compound & symmetry & system & theory & remark & average outward movement of the atoms coordinating the defect site [angstrom] & largest host-atom relaxation distance [angstrom] \\
\hline
Mg4In2N & I41/amd & neutral N vacancy, 28-atom cell & r²SCAN & - & 0.064 & 0.085 \\
La2GaSb4 & P-4m2 & neutral La vacancy, 28-atom cell & r²SCAN & - & -0.056 & 0.142 \\
Sr₂TeBr₂ & R-3m, rhombohedral & Br(Te)× defect, periodic cell with 35 atoms & r2SCAN+D3(BJ) & - & 0.059 & 0.082 \\
Ti₃Co₄Ni₂Al₃ & P4mm, tetragonal & Ti(Ni)× defect (13-fold site), periodic cell with 48 atoms & PBEsol & - & 0.033 & 0.199 \\
Zn2Si3O8 & C2/m & neutral Si-on-Zn antisite, 26-atom cell & PBEsol & - & -0.087 & 0.734 \\
Mn₃TeO₈ & C2/m, monoclinic & V(O)× defect (site 1 of 3), periodic cell with 36 atoms & r²SCAN & not the ground state & 0.112 & 0.142 \\
RhPtPd₆ & P4/mmm, tetragonal & V(Rh)× defect, periodic cell with 32 atoms & r²SCAN & - & -0.025 & 0.032 \\
La₅Rh₂Ge & Fmmm, orthorhombic & La(Rh)× defect, periodic cell with 32 atoms & r²SCAN & - & 0.183 & 0.367 \\
Ta3NiS6 & P6322 & neutral Ni-on-S antisite, 40-atom cell & r²SCAN & - & -0.036 & 0.166 \\
ScZr9Al2 & P4/mmm & neutral Zr vacancy (site 4 of 4), 24-atom cell & r²SCAN & - & -0.016 & 0.230 \\
HfTiAsP & P63mc & neutral Ti vacancy, 32-atom cell & r²SCAN & - & -0.035 & 0.068 \\
Mg₃CdZn₂O₆ & C222, orthorhombic & Cd(Zn)× defect, periodic cell with 24 atoms & r²SCAN & - & 0.165 & 0.181 \\